Calculated properties

Crystal  Space group  System  Functional  Vacuum work function [eV]
CaPd5P2  Immm, No. 71  (103) surface  r2SCAN meta-GGA  4.50
Ti2Al  I4/mcm, No. 140  (312) surface  r2SCAN meta-GGA  4.12
ScPd6Sn  P4/mmm, No. 123  (100) surface  r2SCAN meta-GGA  4.48
CaLaAl  P63/mmc, No. 194  (10-12) surface  r2SCAN meta-GGA  3.13